Simulation summary

Compound, Space group, System, Method, Remark, Electronic density of states near the Fermi level (within about 0.4 eV) [states/eV per atom]
rhombohedral Hf2ZrNbO8, R3m, -, r2SCAN meta-GGA, doubtful, 0.328
hexagonal WMo2N3, P6_3/mmc, -2.4% biaxial strain in the (0001) plane, r2SCAN meta-GGA, -, 0.452